DFT results

[PBEsol on HSE06 geometries] 4H-carborundum, interstitial Rh (Rh_i), 4H polytype, q = 0, S = 1/2, ~C1: total carbon spin population = 0.62 electrons, total rhodium spin population = 0.21 electrons, total silicon spin population = 0.16 electrons